Computed values

1. monoclinic CaMnSi2O6 [C2/c, #15]: r²SCAN+U maximum phonon frequency 1145 cm-1, frequency of the highest longitudinal optical (LO) mode at the Γ point 1122 cm-1, ⟨ωph⟩ 454 cm-1, Debye temperature from the mean lattice vibrational frequency 870 K, max. phononic bandgap width 154 cm-1, zero-point energy (ZPE) 84.4 meV atom⁻¹
2. triclinic La2B4O9 [P-1, #2], 300 K: r2SCAN meta-GGA 50% quantile of the κL-weighted phonon frequency distribution 63 cm-1, 90% quantile of the κL-weighted phonon frequency distribution 161 cm-1